First-principles data

| crystal | symmetry | case | method | remark | result |
|---|---|---|---|---|---|
| Cr2TeO6 | P42/mnm, #136 | (001) in-plane biaxial strain of +1.5%, no out-of-plane cell relaxation | DFT-PBE | not the ground state | average nearest-neighbor distance ⟨dNN⟩ 1.980 angstrom; d_min(Te–first shell) 1.974 angstrom; largest Te–ligand distance in the first coordination shell 2.006 angstrom |
| Ta2WS6 | Cm | +2% biaxial strain in the (001) plane, other dimensions held | PBE+D3(BJ) | - | average nearest-neighbor distance ⟨dNN⟩ 2.441 angstrom; d_min(S–first shell) 2.431 angstrom; largest S–ligand distance in the first coordination shell 2.477 angstrom |
| Be2RuPt | P4/mmm, #123 | applied [100]–[001] shear of +2.4% | DFT-PBEsol | - | average nearest-neighbor distance ⟨dNN⟩ 2.380 angstrom; d_min(Be–first shell) 2.367 angstrom; largest Be–ligand distance in the first coordination shell 2.908 angstrom |
| AsP | - | two-dimensional crystal, isotropic in-plane strain of -1.5% | DFT-PBEsol | - | average nearest-neighbor distance ⟨dNN⟩ 2.284 angstrom; z_max − z_min of the atomic positions 2.398 angstrom; d_min(P–first shell) 2.202 angstrom; largest P–ligand distance in the first coordination shell 2.366 angstrom |
| InGaPSb | P3m1 | +2.4% biaxial strain in the (0001) plane, other dimensions held | DFT-PBE | - | average nearest-neighbor distance ⟨dNN⟩ 2.551 angstrom; d_min(Sb–first shell) 2.704 angstrom; largest Sb–ligand distance in the first coordination shell 2.894 angstrom |
| HfPtSe2Te2 | - | two-dimensional crystal | DFT (r2SCAN) | - | average nearest-neighbor distance ⟨dNN⟩ 2.608 angstrom; z_max − z_min of the atomic positions 3.372 angstrom; lattice parameter a 3.847 angstrom; cell parameter along the b axis 6.456 angstrom; mean distance between the hafnium site and the 8 closest atoms 2.895 angstrom |
| tantalum phosphide (TaP) | I41md, #109 | applied [100]–[001] shear of +3.38% | DFT-PBEsol | - | average nearest-neighbor distance ⟨dNN⟩ 2.497 angstrom; d_min(P–first shell) 2.484 angstrom; largest P–ligand distance in the first coordination shell 2.535 angstrom |
| In3AlSb4 | Pmm2, #25 | (100) in-plane biaxial strain of +1.5%, no out-of-plane cell relaxation | DFT-PBEsol | - | average nearest-neighbor distance ⟨dNN⟩ 2.765 angstrom; d_min(In–first shell) 2.822 angstrom; largest In–ligand distance in the first coordination shell 2.852 angstrom |
| CdZn5S4Se2 | P3m1, #156 | [1-100] axis strained by +1.6%, remaining dimensions unchanged | DFT-PBE | - | average nearest-neighbor distance ⟨dNN⟩ 2.396 angstrom; d_min(Se–first shell) 2.470 angstrom; largest Se–ligand distance in the first coordination shell 2.675 angstrom |
| alpha-cobalt | P63/mmc, #194 | (0001) in-plane biaxial strain of +1.6%, no out-of-plane cell relaxation | DFT-PBEsol | - | average nearest-neighbor distance ⟨dNN⟩ 2.452 angstrom; d_min(Co–first shell) 2.452 angstrom; largest Co–ligand distance in the first coordination shell 2.494 angstrom |
| tetragonal zirconium dioxide | - | (110) in-plane biaxial strain of +2%, no out-of-plane cell relaxation | DFT-PBEsol | - | average nearest-neighbor distance ⟨dNN⟩ 2.078 angstrom; d_min(Zr–first shell) 2.078 angstrom; largest Zr–ligand distance in the first coordination shell 2.078 angstrom |
| hexagonal WO3 | P6/mmm | -3% biaxial strain in the (10-10) plane, other dimensions held | DFT-PBEsol | - | average nearest-neighbor distance ⟨dNN⟩ 1.867 angstrom; d_min(O–first shell) 1.847 angstrom; largest O–ligand distance in the first coordination shell 1.898 angstrom |
| Mn6PtNiN2 | P4/mmm, #123 | (001) in-plane biaxial strain of +2.4%, no out-of-plane cell relaxation | DFT (LDA) | - | average nearest-neighbor distance ⟨dNN⟩ 2.003 angstrom; d_min(N–first shell) 1.814 angstrom; largest N–ligand distance in the first coordination shell 1.876 angstrom |
| Li3AgCl3Br | I4mm | +2% uniaxial strain along [110], other dimensions held | DFT-PBE | - | average nearest-neighbor distance ⟨dNN⟩ 2.530 angstrom; d_min(Cl–first shell) 2.405 angstrom |
| AuAlTe2 | I4/mcm, #140 | lattice fixed to that of AuGaTe2 | DFT-PBE | - | average nearest-neighbor distance ⟨dNN⟩ 2.833 angstrom; mean distance between the aluminum site and the 4 closest atoms 2.685 angstrom |
| AuCu2Sn | Pmmn | +2.25% shear strain between [001] and [010] | DFT (r2SCAN) | - | average nearest-neighbor distance ⟨dNN⟩ 2.692 angstrom; d_min(Sn–first shell) 2.749 angstrom; largest Sn–ligand distance in the first coordination shell 2.991 angstrom |
| Sn3SiGe4 | P3m1 | -1.5% biaxial strain in the (11-20) plane, other dimensions held | DFT-PBE | - | average nearest-neighbor distance ⟨dNN⟩ 2.546 angstrom; d_min(Ge–first shell) 2.439 angstrom; largest Ge–ligand distance in the first coordination shell 2.641 angstrom |
| ScGe2SbS5 | - | sheet, +2% uniaxial strain along a shortest lattice vector | DFT-PBE | - | average nearest-neighbor distance ⟨dNN⟩ 2.576 angstrom; z_max − z_min of the atomic positions 12.39 angstrom; d_min(Ge–first shell) 2.569 angstrom; largest Ge–ligand distance in the first coordination shell 2.918 angstrom; lateral strain ε_lat (in-plane) -0.028 % |
| Ba3HfZr2O9 | Cmmm | +3% biaxial strain in the (001) plane, other dimensions held | DFT-PBEsol | - | average nearest-neighbor distance ⟨dNN⟩ 2.291 angstrom; d_min(O–first shell) 2.089 angstrom; largest O–ligand distance in the first coordination shell 2.166 angstrom |
| LuAuH2F2 | R3m | - | PBE+D3(BJ) | doubtful | average nearest-neighbor distance ⟨dNN⟩ 2.014 angstrom |
| gallium(II) selenide (GaSe) | - | two-dimensional crystal, isotropic in-plane strain of +1% | DFT-PBEsol | - | average nearest-neighbor distance ⟨dNN⟩ 2.451 angstrom; z_max − z_min of the atomic positions 4.753 angstrom; d_min(Ga–first shell) 2.433 angstrom; largest Ga–ligand distance in the first coordination shell 2.470 angstrom |
| Re2CoSi | F-43m, #216 | lattice fixed to that of Mn2CoSi | DFT-PBE | - | average nearest-neighbor distance ⟨dNN⟩ 2.433 angstrom; mean distance between the rhenium site and the 8 closest atoms 2.433 angstrom |
| Ni4AgCuSn2 | R-3m | +1.5% biaxial strain in the (10-10) plane, other dimensions held | DFT-PBE | - | average nearest-neighbor distance ⟨dNN⟩ 2.597 angstrom; d_min(Sn–first shell) 2.603 angstrom; largest Sn–ligand distance in the first coordination shell 3.093 angstrom |
| SnSiO4 | P2, #3 | lattice fixed to that of TiSiO4 | DFT-PBEsol | - | average nearest-neighbor distance ⟨dNN⟩ 1.721 angstrom; mean distance between the tin site and the 4 closest atoms 1.935 angstrom |